DFT results

Formula	Space group	System	Functional	Result
Cu2CaGeTe4	I-42m	-2.4% biaxial strain in the (100) plane, other dimensions held	DFT-HSE06	computed band gap 1.33 eV
BaSi6N8O	Imm2, #44	at 3 GPa	DFT-PBEsol	minimum optical phonon frequency ω_min at the Γ point (imaginary modes negative) 60.35 cm⁻¹; average electronic part of the relative permittivity 4.296; mean long-wavelength refractive index 2.073
SrLiAs	P63/mmc, #194	-	DFT-HSE06	computed band gap 1.90 eV
Nb2Pd	C2/m, #12	-	r2SCAN+SOC	density of states within about 0.4 eV of the Fermi energy 0.733 states/eV per atom